First-principles data

compound; case; theory; remark; result
unpassivated GaN(10-10) surface; "etch step *Ga + *NH2 + HBr(g) → *Ga-Br + NH3(g) (HBr turning NH2 into NH3; once the site has reacted with 2 HBr), cell area 0.99 nm²"; r²SCAN+rVV10; -; zero-point correction ΔE_ZPE to the energy of reaction from isolated reactants to isolated products 0.04 eV
Y2Si2O7 in the amorphous state; reaction Si-O + HF → Si-F + H-O of one molecule with one Si-O bond, at one 1.61 Å bond chosen for a low-energy saddle point, where the Si under attack has 4 O neighbours and the leaving O has 1 Si and 2 Y, its other bonds lying at 88° and 141° to this one; r²SCAN+rVV10; "a learned potential made the glass; other bonds change too; the molecule splits at another bond first; the attacked bond doesn't fully break"; zero-point energy correction to the reaction energy (relative to the free gas and the empty glass) 0.12 eV
amorphous Si3N4 substrate covered with NH2 at 4.3 per nm² and NH at 4.3 per nm²; etch step (*N)2(*NH)Si(NH2) + HCl(g) → (*N)2(*NH)SiCl + NH3(g) (HCl replacing NH2), reaction site: Si, initial bonds to N: 1.71, 1.71, 1.81 and 1.85 Å, bond broken: 1.71 Å, cell area: 1.16 nm²; r²SCAN+rVV10; "its edge-sharing tetrahedra may be unusually reactive; one patch of a glass that a learned potential made; one site of one small amorphous model; the surface is metastable, as it has a lower form"; zero-point correction ΔE_ZPE to the energy of reaction from isolated reactants to isolated products 0.06 eV
clean (2×2)-reconstructed InAs(111)B surface; reaction Ga(C2H5)3(g) → Ga(C2H5)2* + C2H5* (dissociative adsorption) at two atoms of one trimer (bare As and bare As), 1.92 nm² supercell; r²SCAN+rVV10; other bonds change too; ΔE_ZPE of the product state, referenced to the separated reactants 0.04 eV
α-cristobalite SiO2(101) with 4.9 Q3 silanols per nm²; "etch step (*NH)2(*O)SiF + HF(g) + NH3(g) → (*NH)(*O)SiF2···*NH2 + NH3(g) (HF adding across the Si-N back bond, with NH3 as the proton's relay; NH in place of two of the site's O neighbours), 1.63 nm² supercell"; r²SCAN+rVV10; -; reaction ZPE change, ΔZPE_rxn (separated products minus separated reactants) 0.16 eV
Ge(111):F (1 F per top Ge); etch step (*Ge)3GeF + H(g) → (*Ge)2GeHF + *Ge• (H• breaking the Ge-Ge back bond), cell area 1.25 nm²; r²SCAN+rVV10; a structure isn't fully relaxed; vibrational zero-point correction to the product energy with respect to the infinitely separated reactants 0.19 eV
dimer-reconstructed Si(100)-(2×1) surface with each dimer atom capped by one F; "etch step (*Si)2SiF2 + Br(g) → (*Si)SiBrF2 + *Si• (Br• breaking the Si-Si back bond; once the site has reacted with 1 F2), 1.18 nm² supercell"; r²SCAN+rVV10; "the path was followed in a higher electronic state; without the halogen atom's spin-orbit coupling"; zero-point contribution to the reaction energy, referenced to the separated reactants and taken to the product 0.02 eV
hydroxylated bixbyite-type In2O3(111), 3.4 bridging OH/nm²; etch step *In + *OH + HBr(g) → *In-Br + H2O(g) (HBr turning OH into H2O), cell area 1.78 nm²; r²SCAN+rVV10; -; zero-point correction ΔE_ZPE to the energy of reaction from isolated reactants to isolated products 0.09 eV
clean AlN(0001)-2×2 with Al adatoms; "reaction GaCl3(g) → GaCl2* + Cl* (dissociative adsorption; GaCl2 goes to the Al rest atom and Cl to the Al adatom) at an adatom and the nearest rest atom (bare Al and bare Al), 1.00 nm² cell"; r²SCAN+rVV10; other bonds change too; ΔE_ZPE of the product state, referenced to the separated reactants 0.01 eV
SnO2 in the amorphous state; reaction Sn-O + CH3OH → Sn-OCH3 + H-O of one molecule with one Sn-O bond, one typical bond, r = 2.28 Å, θ(Sn–O–Sn) = 100°/136° to it, nearest neighbors of attacked Sn: 6 O, of leaving O: 3 Sn; r²SCAN+rVV10; "a learned potential made the glass; other bonds change too; the molecule falls apart with no barrier"; zero-point energy correction to the reaction energy (relative to the free gas and the empty glass) 0.21 eV
unpassivated Cu2O(111) surface; etch step Cl2(g) → 2 Cl (each on 1 Cu), with the surface's Cu-Cu formed, and Cu-Cu and Cu-Cu parted (Cl2 breaking its Cl-Cl bond), cell area 1.24 nm²; r²SCAN+rVV10; the surface is metastable, as it has a lower form; vibrational zero-point correction to the product energy with respect to the infinitely separated reactants 0.03 eV
amorphous LaAlO3; reaction La-O + HBr → La-Br + H-O of one molecule with one La-O bond, at one 2.45 Å bond picked for a low transition state, with the attacked La bonded to 7 O, and the leaving O to 1 Al and 2 La at angles of 96° and 122° to the bond; r²SCAN+rVV10; "a learned potential made the glass; other bonds change too; the molecule falls apart with no barrier; the attacked bond doesn't fully break; includes a lasting rearrangement of the glass"; zero-point energy correction to the reaction energy (relative to the free gas and the empty glass) 0.16 eV